DFT results

a Si dangling bond (backed by three N) with added H near the interface of SiO2 on Si3N4 (model 2) (5.4 Å into the a-Si3N4 from interface 1) was studied in HISS (remark: one site in one model; shallow levels aren't counted; a lower structure may be missing), where its lowest-formation-energy charge state across the whole amorphous Si3N4 band gap equals 0.00 e.